Calculated properties

When one impact of a neutral 5 eV H atom on p(2×2) asymmetric-dimer model of clean Si(100) (incident along the normal, aimed at a point 0.1 Å from the highest Si atom, on a line that passes 0.10 Å from Si at the top and 1.82 Å from Si 1.4 Å below the top, slab at 0 K) is calculated with r2SCAN molecular dynamics (remark: not checked against measurements; one trajectory, not a mean), the reflected H kinetic energy is 4.00 eV, the energy ratio E1/E0 of the scattered H projectile is 79.9 %, the off-normal exit angle of the reflected H projectile is 12 ° and the angle between the incident and final velocities of the scattered H is 168 °.
When a short-circuited SrRuO3/BaTiO3/SrRuO3 (001) capacitor with a tetragonal P4mm film and SrO-terminated electrodes (17 cation planes thick, ending in TiO2, at -0.6% biaxial strain, cubic perovskite SrRuO3 strained to fit the film, abrupt single-domain model, planes counted from the interface that the polarization points away from) is calculated with r2SCAN+rVV10 (remark: not checked against measurements), the DOS at the Fermi level in cation layer 1 is 0.027 per eV per cation, the DOS at the Fermi level in cation layer 2 is 0.0014 per eV per cation, the DOS at the Fermi level in cation layer 3 is 0.00066 per eV per cation, the DOS at the Fermi level in cation layer 4 is 2.2e-05 per eV per cation, the DOS at the Fermi level in cation layer 5 is 2.8e-05 per eV per cation and the DOS at the Fermi level in cation layer 6 is 5.9e-07 per eV per cation.
We ran LAK + Boltzmann transport with a constant relaxation time on W2As3 (C2/m) (r2SCAN structure, axes b < c < a) (remark: the same calculation in r2SCAN missed its lab check on Hall coefficients for a constant mean free path; a component's sign depends on the scattering that is assumed) and found that its direction-averaged ordinary low-field Hall coefficient RH at 295 K (negative for electrons) is 0.874 ×10⁻¹⁰ m³/C.
When Al(dmap)(CH3)2 adsorbed on Ni(111) (dmap: 1-dimethylamino-2-propoxide) is calculated with detailed balance with unit sticking on r2SCAN+rVV10//rev-vdW-DF2 (remark: the same calculation in rev-vdW-DF2 missed its lab check on binding energies), the log10 of the desorption rate constant in s⁻¹ at 200 °C is 2.5, the log10 of the desorption rate constant in s⁻¹ at 300 °C is 5.1 and the log10 of the desorption rate constant in s⁻¹ at 400 °C is 7.0.
When an ordered monolayer of the thiol C6H5F9S (R-SH → RS* + H*, R = 1H,1H,2H,2H-perfluorohexyl, H* on a surface anion) on bare α-Al2O3(0001) slab (2.56 molecules per nm², 1 per cell) is calculated with rev-vdW-DF2, the N_gauche in the tails is 1 per cell, the mean count of surface attachment bonds is 2 per molecule, the F(molecule)–Al(surface) bond length is 2.04 Å and the S(molecule)–Al(surface) bond length is 2.23 Å.
We ran RPBE + a Boltzmann size-effect model on Heusler Cu2ZrAl (Fm-3m, #225) (averaged over orientations, single crystal with fully diffuse surfaces) (remark: not checked against measurements; its bulk resistivity comes from a calculation that missed its lab check) and found that its electrical resistivity at T = 295 K for a square cross-section interconnect line with 5 nm width is 42.6 micro-ohm cm, its electrical resistivity at T = 295 K for a square cross-section interconnect line with 10 nm width is 29.6 micro-ohm cm, its electrical resistivity at T = 295 K for a square cross-section interconnect line with 20 nm width is 23.3 micro-ohm cm and its electrical resistivity at T = 295 K for a square cross-section interconnect line with 50 nm width is 19.7 micro-ohm cm.
We ran B3LYP-D4/C-PCM with no outer waters on aqueous [TiO(SO4)(H2O)4] (distorted octahedral, singlet, ligand bound by 1 sulfuryl O; ligand, in any protonation state: sulfate) and found that its bond length from Ti to the ligand's sulfuryl O is 1.952 Å, its d(Ti–O_oxo) is 1.632 Å, its d_min(Ti–OH2) is 2.084 Å and its d_max(Ti–OH2) is 2.354 Å.
When L21 AgAuZn2 is calculated with RPBE + Boltzmann transport with electron-phonon scattering (remark: the same calculation in r2SCAN missed its lab check on Hall coefficients for a constant mean free path), the low-field Hall coefficient R0 at T = 295 K is 0.455 ×10⁻¹⁰ m³/C and the phonon-limited Hall mobility μH at 295 K is 5.3 cm² V⁻¹ s⁻¹.
We ran scalar-relativistic LDA on a single gas-phase pair of neutral Be and Kr atoms (lowest electronic state found, head-on collision, by centre-of-mass energy) (remark: not checked against measurements) and found that its r_min(E = 1000 eV) is 0.3331 Å and its r_min(E = 3000 eV) is 0.1956 Å.
When a single Ir adatom at an A-type step on Ir(111) with 50% Ru in the edge row, at every other site is calculated with transition-state theory on RPBE with PBEsol's prefactor (remark: the same calculation in r2SCAN+rVV10 missed its lab check on barriers; the added element's arrangement is assumed), the jump rate per path over the step edge to the lower terrace at 25 °C is 100000 s⁻¹, the jump rate per path over the step edge to the lower terrace at 100 °C is 3e+06 s⁻¹, the jump rate per path over the step edge to the lower terrace at 250 °C is 1.4e+08 s⁻¹ and the jump rate per path over the step edge to the lower terrace at 400 °C is 1.2e+09 s⁻¹.
We ran r2SCAN+rVV10 on a surface Ga atom (bonded to H and 3 O; 1.9 Å below the adsorbate-free surface's top heavy atom) beside reacted trisilylamine (split into H8NSi3 (on O and Zn) and H (on Ga)) on bare amorphous InGaZnO4 (coverage 0.86 per nm²) (remark: one small patch, and a learned potential made the glass; other products may be lower) and found that its Ga–H bond length is 1.53 Å, its d_min(Ga–O) is 1.84 Å and its length of the longest gallium–oxygen bond is 1.91 Å.
We ran rev-vdW-DF2 on GeH4 adsorbate on the Ti-terminated face of bare TiN(111) (coverage 1.08 per nm², reacted: split into GeH (on Ti) and 3 × H (on Ti), 3 Ge-H bonds opened) and found that its shortest bond from adsorbate Ge to surface Ti is 2.58 Å.
We ran transition-state theory on rev-vdW-DF2//r2SCAN+rVV10 on dicarbonyl(methylcyclopentadienyl)(nitrosyl)molybdenum adsorbed on a full inhibitor layer of acetic acid (bound by AcOH → C2H3O* + O* + ½ H2; 3.9 per nm²) on bare Mo(110) (1.54 nm² cell) (remark: not checked against measurements; with estimated vibrations) and found that its Arrhenius Ea for molecular desorption at 250 °C is 0.52 eV, its log10 of the molecular desorption rate constant in s⁻¹ at 150 °C is 11.7 and its log10 of the molecular desorption rate constant in s⁻¹ at 250 °C is 12.9.
When the ionizing electron–MoBr2(CO) collision producing MoBr2 + CO⁺ + 2e in the gas phase is calculated with PBE0-D3(BJ)//ωB97X-D3(BJ) (remark: not checked against measurements), the reaction threshold energy from thermochemistry at 0 K is 15.23 eV.
When the reaction Hf(NMe2)4 → C8H23HfN4* + H* (by C-H scission; Hf(NMe2)4 = tetrakis(dimethylamido)hafnium) at a full inhibitor layer of pyrrole (bound by pyrrole → C4H4N* + ½ H2; 4.0 per nm²) on bare Cu(111) slab (1.48 nm² cell) is calculated with optB88-vdW//r2SCAN+rVV10 (remark: not checked against measurements; the inhibitors move aside, over an unknown barrier), the transition-state energy relative to the separated reactants is -0.20 eV, the Ea from the adsorbed state is 0.86 eV and the ΔEr for forming the adsorbed products from the non-interacting reactants is -0.57 eV.
We ran rev-vdW-DF2 on C2 on Si-terminated RhSi(011) in the MnP structure, indexed with b < a < c (remark: this method missed its lab check) and found that its reaction energy of formation from gaseous CH4 and gaseous H2 is 4.51 eV.
We ran LAK on r2SCAN geometries on a Zn atom (bonded to 4 O at 1.88 to 2.13 Å) in amorphous In-Ga-Zn oxide (In:Ga:Zn = 2:2:1) (defect-free, quenched sample 6) (remark: such values missed their lab check; a learned potential made the glass; the sign means little, as η is near 1) and found that its ⁶⁷Zn NMR quadrupolar coupling parameter C_Q is 22.5 MHz.
When an isolated pair of neutral I and W atoms (lowest electronic state found, head-on collision, by centre-of-mass energy) is calculated with scalar-relativistic CCSD(T) (remark: not checked against measurements; lacks spin-orbit coupling, which matters here), the r_min(E = 1 eV) is 2.042 Å, the r_min(E = 3 eV) is 1.960 Å, the r_min(E = 10 eV) is 1.787 Å, the r_min(E = 30 eV) is 1.564 Å and the r_min(E = 100 eV) is 1.273 Å.
We ran r2SCAN on Ga2O3 (C2/m) (β-gallia-type structure, axes b < c < a, β = 104°, in shear on (100) along [010], other stresses relaxed) (remark: past the first instability in r2SCAN) and found that its min. Ga-O distance at max. stress (neighbors defined at zero strain) is 1.83 Å and its largest separation of initially neighbouring gallium and oxygen atoms at the highest stress reached is 2.23 Å.
When a Cl atom (in Cl2HMoO2; bonded to Mo; accepting an H bond from O; one of 2 alike) of reacted MoO2Cl2 (split into Cl2MoO (on Ge and H) and O (on Ge and Si)) on Si0.5Ge0.5(100), with OH on each dimer's Si and H on its Ge, on alternate sides of the row (coverage 0.82 per nm²) is calculated with HSE06 ΔSCF on r2SCAN+rVV10 geometries (remark: not checked against measurements; one random arrangement of the alloy; other products may be lower), the Cl 2p3/2 core-level shift (CLS) from the line of Cl bound to Mo in gas-phase MoO2Cl2 is -4.16 eV.
When the aqueous cleavage of the Si-Si bond of Si(AsH2)(SiH3)(OH)-SiH3 (a cluster model of silicon with arsenic) by HF (3 further explicit waters, etchant at 1 mol/L, an alternative to the lowest path found, associative path) is calculated with ωB97M-V/SMD//B3LYP-D4 (remark: this method missed its lab check), the Gibbs free energy of activation ΔG‡ at 25 °C for the greatest climb from the reactants or any previously reached minimum is 96.8 kJ/mol.
We ran ωB97M-V//ωB97X-D3(BJ) on the gas-phase dissociative electron attachment e⁻ + GeMe2(SiH3) → GeMe2⁻ + SiH3 (remark: not checked against measurements) and found that its reaction threshold energy from thermochemistry at 0 K is 1.41 eV.
When an interstitial N2 molecule in amorphous Ga-Zn oxide (Ga:Zn = 2:1) (at a site beside a void where it rests at charge 0 as an N2 molecule, with N bonded to no metal, and N bonded to no metal, Fermi level at the conduction band minimum, against N2 gas) is calculated with HSE06 (relaxed in HSE06) (remark: a learned potential made the glass; not checked against measurements; without dispersion; one site in one model), the E_form, charge state 0 is 0.54 eV.
When the gas-phase dissociative ionization e⁻ + HfPh(OMe)3 → HfPh(OMe)2⁺ (rearranged) + OCH3 + 2 e⁻ is calculated with B2GP-PLYP-D3(BJ)//ωB97X-D3(BJ) (remark: not checked against measurements), the reaction threshold energy from thermochemistry at 0 K is 11.01 eV.